Task: estimate the HSE06 hybrid DFT result for substitutional As on the Si site complexed with a Si vacancy in alpha-quartz silica (in its lowest form at each charge) (remark: the supercell may bias an open shell's anisotropy; depends on the cell's size; not checked against measurements).
Answer: change in defect formation energy at -1.5% volumetric strain under hydrostatic deformation, charge state 0 -47 meV, change in defect formation energy at +1.5% volumetric strain under hydrostatic deformation, charge state 0 64 meV, ΔE_form (-2% biaxial strain, (001) plane, q = 0) 61 meV, strain-induced shift in formation energy for the lowest-energy defect orientation, uniaxial stress along [100], -1% strain, q = 0 -60 meV and strain-induced shift in formation energy for the lowest-energy defect orientation, uniaxial stress along [100], +1% strain, q = 0 -56 meV

Q: What does HSE06 hybrid DFT give for substitutional As on the Si site complexed with substitutional S on the C site in 4H-silicon carbide (in its lowest form at each charge) (remark: the pair may not be bound; not checked against measurements)?
A: The E_f(strained) − E_f(unstrained) for q = +3 at EF = E_VBM, hydrostatic ΔV/V0 = -1.5% is 258 meV, the E_f(strained) − E_f(unstrained) for q = +3 at EF = E_VBM, hydrostatic ΔV/V0 = +1.5% is -252 meV, the ΔE_form (-2% biaxial strain, (001) plane, q = +3, EF at VBM) is 892 meV, the ΔE_form (+2% biaxial strain, (001) plane, q = +3, EF at VBM) is -341 meV, the ΔE_form (-1% strain, uniaxial stress ∥ [100], q = +3, EF at VBM, most stable orientation) is 327 meV and the ΔE_form (+1% strain, uniaxial stress ∥ [100], q = +3, EF at VBM, most stable orientation) is -19 meV.

Q: What does HSE06 hybrid DFT give for substitutional Ca on the Ga site complexed with substitutional Mg on the Ga site in monoclinic gallium oxide (in its lowest form at each charge) (remark: the pair may not be bound; not checked against measurements)?
A: The E_f(strained) − E_f(unstrained) for q = -2 at EF = E_VBM, hydrostatic ΔV/V0 = -1.5% is 284 meV, the E_f(strained) − E_f(unstrained) for q = -2 at EF = E_VBM, hydrostatic ΔV/V0 = +1.5% is -286 meV, the ΔE_form (-2% biaxial strain, (001) plane, q = -2, EF at VBM) is 574 meV, the ΔE_form (+2% biaxial strain, (001) plane, q = -2, EF at VBM) is -832 meV, the formation energy change ΔE_form at the VBM for defect charge -2 (uniaxial stress ∥ [100], -1% strain) is 70 meV and the formation energy change ΔE_form at the VBM for defect charge -2 (uniaxial stress ∥ [100], +1% strain) is -76 meV.

Task: estimate the HSE06 hybrid DFT result for Sn on Zn's site in zinc-blende ZnS (F-43m) (in its lowest form at each charge) (remark: not checked against measurements).
Answer: E_f(strained) − E_f(unstrained) for q = +2 at EF = E_VBM, hydrostatic ΔV/V0 = -1.5% 136 meV, E_f(strained) − E_f(unstrained) for q = +2 at EF = E_VBM, hydrostatic ΔV/V0 = +1.5% -132 meV, ΔE_form (-2% biaxial strain, (001) plane, q = +2, EF at VBM) 258 meV, ΔE_form (+2% biaxial strain, (001) plane, q = +2, EF at VBM) 40 meV, formation energy change ΔE_form at the VBM for defect charge +2 (uniaxial stress ∥ [110], -1% strain) 121 meV and formation energy change ΔE_form at the VBM for defect charge +2 (uniaxial stress ∥ [110], +1% strain) 13 meV

Task: estimate the HSE06 hybrid DFT result for substitutional Cr on the Sn site in cassiterite (tin dioxide) (in its lowest form at each charge) (remark: the supercell may bias an open shell's anisotropy; not checked against measurements).
Answer: change in defect formation energy at -1.5% volumetric strain under hydrostatic deformation, charge state 0 -167 meV, change in defect formation energy at +1.5% volumetric strain under hydrostatic deformation, charge state 0 158 meV, ΔE_form (-2% biaxial strain, (001) plane, q = 0) -266 meV, ΔE_form (+2% biaxial strain, (001) plane, q = 0) 216 meV, change in defect formation energy at -1% strain under uniaxial stress along [100], charge state 0 -25 meV and change in defect formation energy at +1% strain under uniaxial stress along [100], charge state 0 26 meV

Q: What does HSE06 hybrid DFT give for substitutional Ga on the Zr site complexed with substitutional N on the O site in monoclinic zirconia (in its lowest form at each charge) (remark: the supercell may bias an open shell's anisotropy; not checked against measurements)?
A: The E_f(strained) − E_f(unstrained) for q = +3 at EF = E_VBM, hydrostatic ΔV/V0 = -1.5% is 96 meV, the E_f(strained) − E_f(unstrained) for q = +3 at EF = E_VBM, hydrostatic ΔV/V0 = +1.5% is -140 meV, the ΔE_form (-2% biaxial strain, (001) plane, q = +3, EF at VBM) is -37 meV, the ΔE_form (+2% biaxial strain, (001) plane, q = +3, EF at VBM) is -231 meV, the formation energy change ΔE_form at the VBM for defect charge +3 (uniaxial stress ∥ [100], -1% strain) is -1 meV and the formation energy change ΔE_form at the VBM for defect charge +3 (uniaxial stress ∥ [100], +1% strain) is -19 meV.

Q: What does HSE06 hybrid DFT give for substitutional O on the N site complexed with substitutional Zn on the Ga site in hexagonal gallium nitride (in its lowest form at each charge) (remark: not checked against measurements)?
A: The change in defect formation energy at -1.5% volumetric strain under hydrostatic deformation, charge state 0 is 31 meV, the change in defect formation energy at +1.5% volumetric strain under hydrostatic deformation, charge state 0 is -33 meV, the ΔE_form (-2% biaxial strain, (001) plane, q = 0) is 58 meV, the ΔE_form (+2% biaxial strain, (001) plane, q = 0) is -91 meV, the strain-induced shift in formation energy for the lowest-energy defect orientation, uniaxial stress along [100], -1% strain, q = 0 is 9 meV and the strain-induced shift in formation energy for the lowest-energy defect orientation, uniaxial stress along [100], +1% strain, q = 0 is -16 meV.

Q: What does HSE06 hybrid DFT give for La on Zr's site next to Y on Zr's site in ZrSiO4 (I41/amd) (in its lowest form at each charge) (remark: the supercell may bias an open shell's anisotropy; not checked against measurements)?
A: The change in defect formation energy at -1.5% volumetric strain under hydrostatic deformation, charge state 0 is 555 meV, the change in defect formation energy at +1.5% volumetric strain under hydrostatic deformation, charge state 0 is -569 meV, the ΔE_form (-2% biaxial strain, (001) plane, q = 0) is 832 meV, the strain-induced shift in formation energy for the lowest-energy defect orientation, uniaxial stress along [100], -1% strain, q = 0 is 192 meV and the strain-induced shift in formation energy for the lowest-energy defect orientation, uniaxial stress along [100], +1% strain, q = 0 is -203 meV.